Simulation summary

Compound  Case  Functional  Remark  Combined infrared band strength of their stretches following the step, for polarisation normal to the surface [km/mol]
Si(100)-(2×1), with one OH and one H on each dimer, and every OH on the same side of the row  cell's unreacted Si-H bonds (4, held in place) around the step O-H* + SiMe3(NMe2) → O-SiMe3* + HNMe2, 1.2 nm² cell  PBEsol Born charges  not checked against measurements; the product may have lower forms; rough, from few k-points  52